First-principles data

[DD-RSH-CAM] ZnInGaO₄ (R3m, rhombohedral), Ir_In defect: minimum Ir–O interatomic distance in charge state 0 = 2.08 angstrom, displacement of Ir from the lattice site in charge state 0 = 0.00 angstrom
[HSE06] HfO2 (Pca21), Ir on Hf's site: minimum Ir–O interatomic distance in charge state 0 = 1.97 angstrom, displacement of Ir from the lattice site in charge state 0 = 0.27 angstrom, minimum Ir–O interatomic distance in charge state -1 = 2.03 angstrom, displacement of Ir from the lattice site in charge state -1 = 0.38 angstrom, minimum Ir–O interatomic distance in charge state -3 = 1.99 angstrom, displacement of Ir from the lattice site in charge state -3 = 1.01 angstrom
[HSE06] B-Ta₂O₅, Ir_Ta defect: minimum Ir–O interatomic distance in charge state +1 = 1.79 angstrom, displacement of Ir from the lattice site in charge state +1 = 0.13 angstrom, minimum Ir–O interatomic distance in charge state 0 = 1.79 angstrom, displacement of Ir from the lattice site in charge state 0 = 0.13 angstrom, minimum Ir–O interatomic distance in charge state -1 = 1.90 angstrom, displacement of Ir from the lattice site in charge state -1 = 0.17 angstrom
[HSE06] bixbyite In₂O₃, Ir_In defect, on the 8a site with 6 O neighbours at a mean 2.18 Å: minimum Ir–O interatomic distance in charge state 0 = 2.08 angstrom, displacement of Ir from the lattice site in charge state 0 = 0.00 angstrom
[HSE06] Si2ON2 (Cmc21), Ir on Si's site: minimum Ir–O interatomic distance in charge state +1 = 1.79 angstrom, displacement of Ir from the lattice site in charge state +1 = 0.24 angstrom, minimum Ir–O interatomic distance in charge state 0 = 1.88 angstrom, displacement of Ir from the lattice site in charge state 0 = 0.30 angstrom, minimum Ir–N interatomic distance in charge state -1 = 1.99 angstrom, displacement of Ir from the lattice site in charge state -1 = 0.43 angstrom